1. antiperovskite Mn3AlN (Pm-3m): optB88-vdW total magnetic moment per atom 0.53 μB per atom
2. CuZnCl4 (P-4m2, no. 115): r2SCAN total magnetic moment per atom 0.17 μB per atom
3. Sr2RuSnO6 (Fm-3m, no. 225): LDA total magnetic moment per atom 0.20 μB per atom
4. ScVCl6 (P-31m, no. 162): r2SCAN total magnetic moment per atom 0.25 μB per atom
5. B2 BeCo: PBEsol total magnetic moment per atom 0.19 μB per atom
6. CrNb2CN2 (Immm), +3.6% biaxial strain in the (001) plane: PBEsol total magnetic moment per atom 0.34 μB per atom
7. Co4GeTi (P-6m2, no. 187): PBE total magnetic moment per atom 0.16 μB per atom
8. bcc iron: PBE total magnetic moment per atom 2.07 μB per atom [measured: saturation moment per atom = 2.2 μB (bulk)]